{"formula": "GaN (000-1)/YTe interface", "xc": "r²SCAN", "energy per unit interface area [J/m2]": 0.14}
{"formula": "Cmcm YBO3(100) on I41/amd HfSiO4(101)", "xc": "r²SCAN+rVV10", "W_sep [J/m2]": 2.36, "minimum interfacial distance [Å]": 2.12, "interface dipole [eV]": 0.06}
{"formula": "monolayer ZrNCl on W(110)", "xc": "r²SCAN+rVV10", "unrelaxed work of adhesion [J/m2]": 0.415, "interlayer distance [Å]": 3.036, "work function Φ of the contact [eV]": 5.007, "E_vac(with sheet) − E_vac(without sheet) [eV]": -0.329}
{"formula": "Fm-3m YN(100) on Fm-3m CaS(100)", "xc": "r²SCAN+rVV10", "W_sep [J/m2]": 0.54, "minimum interfacial distance [Å]": 2.70, "interface dipole [eV]": -0.06}
{"formula": "a-Zn0.8Ba0.2O deposited on 4H-SiC", "xc": "r²SCAN with hybrid band edges", "remark": "a learned potential made the glass; this method failed a lab check: barrier for electrons", "CBO (Zn0.8Ba0.2O − 4H-SiC) [eV]": -1.537}
{"formula": "PrMg (100) [Pm-3m] on a PbI2 (0001) [P63mc] [4H polytype] substrate", "xc": "r²SCAN+rVV10 with HSE06 band edges", "remark": "this method failed a lab check: a barrier's change between two metals on one substrate; 4f levels left out", "p-type barrier height [eV]": 2.04}
{"formula": "W2B (001) [I4/mcm]/CaF2 (110) [Fm-3m] interface", "xc": "r²SCAN+rVV10", "remark": "this method failed a lab check: work of separation", "W_sep [J/m2]": 0.73}
{"formula": "ScAs (100) [Fm-3m]/LaRhO3 (001) [Pnma] interface", "xc": "r²SCAN+rVV10", "minimum interfacial distance [Å]": 1.94, "interface dipole [eV]": 0.11}
{"formula": "Ir (111) [Fm-3m]/NiF2 (101) [P42/mnm] interface", "xc": "r²SCAN+rVV10", "remark": "this method failed a lab check: work of separation", "W_sep [J/m2]": 1.23}
{"formula": "CuInTe2 (110) [I-42d]/AgGaTe2 (110) [I-42d] interface", "xc": "HSE", "remark": "not checked against measurements", "VBO (CuInTe2 − AgGaTe2) [eV]": 0.19, "CBO (CuInTe2 − AgGaTe2) [eV]": -0.04}
{"formula": "Pnma Ru2Si(001) on I4/mmm Th2N2Te(102)", "xc": "r²SCAN+rVV10", "minimum interfacial distance [Å]": 1.77, "interface dipole [eV]": 2.22}
{"formula": "Os (0001)/rhombohedral perovskite-type LaAlO3 (10−10) stack", "xc": "r²SCAN+rVV10", "interfacial distance [Å]": 2.01}
{"formula": "Al0.625Ga0.375As0.8125P0.1875/Al0.375Ga0.625As on a (110) GaAs substrate", "xc": "HSE06 with spin–orbit coupling", "CBO (Al0.375Ga0.625As − Al0.625Ga0.375As0.8125P0.1875) [eV]": 0.073, "VBO (Al0.625Ga0.375As0.8125P0.1875 − Al0.375Ga0.625As) [eV]": -0.218, "theoretical E_g(Al0.625Ga0.375As0.8125P0.1875) [eV]": 1.955, "theoretical E_g(Al0.375Ga0.625As) [eV]": 1.811}
{"formula": "Pd (111) [Fm-3m]/PtSe2 (0001) [P-3m1] interface", "xc": "r²SCAN+rVV10", "W_sep [J/m2]": 1.77, "minimum interfacial distance [Å]": 2.38, "contact potential difference [eV]": 0.40}
{"formula": "LiBr (110) [Fm-3m]/Ca3VN3 (001) [Cmcm] interface", "xc": "r²SCAN+rVV10 with HSE06 band edges", "VBO (LiBr − Ca3VN3) [eV]": -2.93, "CBO (LiBr − Ca3VN3) [eV]": 1.30}
{"formula": "ZnO/Mg0.3125Zn0.6875O on In0.25Al0.75N(0001)", "xc": "HSE06 with spin–orbit coupling", "remark": "this method failed a lab check: barrier for holes", "VBO (ZnO − Mg0.3125Zn0.6875O) [eV]": 0.236}
{"formula": "Hg0.125Mg0.875Te/CdS0.125Se0.25Te0.625 on a (001) CdTe substrate", "xc": "HSE06 with spin–orbit coupling", "CBO (CdS0.125Se0.25Te0.625 − Hg0.125Mg0.875Te) [eV]": -1.035, "VBO (Hg0.125Mg0.875Te − CdS0.125Se0.25Te0.625) [eV]": -0.360, "theoretical E_g(Hg0.125Mg0.875Te) [eV]": 2.456, "theoretical E_g(CdS0.125Se0.25Te0.625) [eV]": 1.060}
{"formula": "Cd0.5Mg0.5S0.9375Te0.0625/In0.375Al0.625As0.9375P0.0625 on a (110) InP substrate", "xc": "HSE06 with spin–orbit coupling", "remark": "this method failed a lab check: barrier for electrons", "CBO (In0.375Al0.625As0.9375P0.0625 − Cd0.5Mg0.5S0.9375Te0.0625) [eV]": 0.265}
{"formula": "monolayer ZrSSe stacked on monolayer Mo0.5W0.5Se2", "xc": "r²SCAN+rVV10 with HSE06 band edges", "CBO (ZrSSe − Mo0.5W0.5Se2) [eV]": -1.213}
{"formula": "P63/mmc La(0001) on I-42d MgSiAs2(110)", "xc": "r²SCAN+rVV10", "minimum interfacial distance [Å]": 2.88, "interface dipole [eV]": -0.96}
{"formula": "Cmcm Sr2Ta2O7(010) on Fm-3m Mg2Ge(110)", "xc": "r²SCAN+rVV10", "W_sep [J/m2]": 0.67, "minimum interfacial distance [Å]": 2.04, "interface dipole [eV]": -1.75}
{"formula": "a-Sc2O3 deposited on Ga2AsP", "xc": "dielectric-dependent PBE0", "remark": "a learned potential made the glass; this method failed its lab check", "theoretical band-gap energy of the gate insulator [eV]": 5.777}
{"formula": "Pnma Ba3GeO(010) on F-43m BN(110)", "xc": "r²SCAN+rVV10", "W_sep [J/m2]": 1.12, "minimum interfacial distance [Å]": 1.41, "interface dipole [eV]": -2.34}
{"formula": "Pd (111)/rock salt-type KBr (001) stack", "xc": "r²SCAN+rVV10", "interfacial distance [Å]": 2.78}
{"formula": "Cu3Au (111)/Sr-terminated orthorhombic perovskite-type SrZrO3 (101) stack", "xc": "r²SCAN+rVV10 with HSE06 band edges", "n-type barrier height [eV]": 1.98}
{"formula": "Cu2ZnSiTe4 (001) [I-42m]/SrCuAs (10-10) [P63/mmc] interface", "xc": "r²SCAN+rVV10", "W_sep [J/m2]": 0.92, "minimum interfacial distance [Å]": 2.39, "interface dipole [eV]": 0.45}
{"formula": "Pnma ZrPtGe(100) on R-3m NaTmS2(10-14)", "xc": "r²SCAN+rVV10", "minimum interfacial distance [Å]": 2.53, "interface dipole [eV]": 0.90}
{"formula": "GaN (000-1)/Pd2Ga interface", "xc": "r²SCAN with HSE06 band edges", "remark": "this method failed its lab check", "n-type barrier height [eV]": 1.90, "p-type barrier height [eV]": 1.26}
{"formula": "ScAlN2 (010) [Pmc21] [wurtzite (10-10)]/Zr3GeO8 (001) [I-42m] interface", "xc": "r²SCAN+rVV10 with HSE06 band edges", "VBO (ScAlN2 − Zr3GeO8) [eV]": 2.24, "CBO (ScAlN2 − Zr3GeO8) [eV]": 0.73}
{"formula": "La0.5Bi0.5ScO3/K0.5Ag0.5TaO3 on a (001) K0.5Ag0.5TaO3 substrate", "xc": "a dielectric-dependent hybrid with spin–orbit coupling", "VBO (La0.5Bi0.5ScO3 − K0.5Ag0.5TaO3) [eV]": 0.658, "theoretical E_g(La0.5Bi0.5ScO3) [eV]": 3.786, "theoretical E_g(K0.5Ag0.5TaO3) [eV]": 3.584}
{"formula": "Ag3Sn (001) [Pmmn] on a Cu2CdGeTe4 (001) [I-42m] substrate", "xc": "r²SCAN+rVV10 with HSE06 band edges", "remark": "this method failed a lab check: a barrier's change between two metals on one substrate", "n-type barrier height [eV]": 0.14, "p-type barrier height [eV]": 0.38}
{"formula": "CoSi (111) [P213] on a Cu2O (111) [Pn-3m] substrate", "xc": "r²SCAN+rVV10 with HSE06 band edges", "remark": "this method failed a lab check: a barrier's change between two metals on one substrate", "n-type barrier height [eV]": 0.87, "p-type barrier height [eV]": 1.09}